compound, space group, functional, remark, energy of mixing from Mg3Au2Ge4 and Mg3Au2In4 in the C2/m structure [meV/atom]
Au2 Ge3 In1 Mg3, Cm, MACE-MPA-0 (machine-learned potential), doubtful: the cell and its end members may not have kept one structure, 3.108